crystal, symmetry, case, functional, density of states within about 0.4 eV of the Fermi level [states/eV per atom]
InZr3N, "Cmcm, orthorhombic", "neutral vacancy on the Zr sublattice (15-fold site), 30 atoms per supercell", OFR2, 0.646
W3TaSe7Te, "P3m1, trigonal", "neutral vacancy on the Se sublattice (site 6 of 7), 48 atoms per supercell", r2SCAN, 0.261
Al3N2As, "P63mc, hexagonal", "Zn incorporated on the Al sublattice (next to 4 N), site fraction 1/24", PBEsol, 0.138
Mo5NbTaP7, "P3m1, trigonal", "Cl incorporated on the P sublattice (site 2 of 7), site fraction 1/21", r2SCAN+D3(BJ)-ATM+SOC, 0.442